1. the Al-terminated θ-CuAl2(110) / Si-terminated fluorite CoSi2(111) junction, listed from the bottom up, matched at 4:7 surface cells, strained by up to 1.8%, each crystal's close-packed rows turned from the last one's by 9°: DFT-PBEsol (remark: the same calculation in r2SCAN missed its lab check; an idealized interface; a lower structure may exist) adhesion energy of CoSi2 on CuAl2 2.10 J/m^2
2. dried amorphous SiO2, with strained, exposed Si and 1.4 free OH per nm², C atom (bonded to 3 H and N; C-N 1.45 Å; one of 3 alike) of intact adsorbed Hf(NEtMe)4, coverage 0.69 per nm²: PBEsol ΔSCF on r²SCAN+rVV10 geometries (remark: not checked against measurements; one small patch, and a learned potential made the glass; the surface is metastable, as it has a lower form; at best metastable, as a reacted form is lower) C 1s BE shift with respect to C attached to 3 H and one N in gas-phase tetrakis(ethylmethylamino)hafnium 0.32 eV
3. gaseous 1,2,4-triazole, C atom (bonded to H and 2 N; C-N 1.32 to 1.36 Å), molecule in vacuo: r²SCAN ΔSCF on r²SCAN+rVV10 geometries carbon 1s ionisation energy referred to the vacuum level and calibrated against one measured line 292.12 eV, ΔE_B(C 1s) relative to C bound to 4 H in CH4(g) 1.28 eV, C 1s CLS in the initial-state approximation, relative to C bonded to 4 H in an isolated CH4 molecule 2.02 eV, core-hole screening part of the C 1s CLS relative to C coordinated to 4 H in an isolated CH4 molecule -0.74 eV
4. isolated Nb⁰–In⁰ atom pair, lowest electronic state found, unrestricted calculation: scalar-relativistic Hartree-Fock (remark: unlike r2SCAN's) twice the total spin projection (2S_z) at 0.4 Å 2, twice the total spin projection (2S_z) at 0.45 Å 4, twice the total spin projection (2S_z) at 0.7 Å 4, twice the total spin projection (2S_z) at 0.8 Å 4, twice the total spin projection (2S_z) at 0.9 Å 4, twice the total spin projection (2S_z) at 1 Å 4
5. dissociative electron capture by gaseous MoHCl3 to give MoCl3⁻ and atomic hydrogen: PBE0-D3(BJ)//ωB97X-D3(BJ) (remark: not checked against measurements) 0 K thermochemical limit for the reaction -0.08 eV
6. the reactant complex of the gas-phase ligand exchange PtF6 + AlCl3 → PtClF5 + AlCl2F, triplet: ωB97M-V//ωB97X-D3(BJ) (remark: not checked against measurements; strong spin-orbit coupling is left out) 298 K enthalpy referenced to the isolated reactants -279.7 kJ/mol
7. Cu [Fm-3m, cubic], S_i diffusion, at 1 bar S2, assuming a dilute solution and no compound formation: PBEsol + harmonic transition-state theory on rescaled r²SCAN geometries and vibrations (remark: not checked against measurements; the small cell strains the saddle, raising its energy) base-10 logarithm of the permeability in atoms per meter per second at 100 °C -16.6, base-10 logarithm of the permeability in atoms per meter per second at 400 °C -1.2, base-10 logarithm of the permeability in atoms per meter per second at 800 °C 6.1
8. AlCl3 adsorbed on bare Ag(111), coverage 0.87 per nm², intact: r²SCAN+rVV10 (remark: this method missed its lab check; counts from the monomer, though the vapour can be largely dimers) E_slab+ads − E_slab − E_ads,free -1.37 eV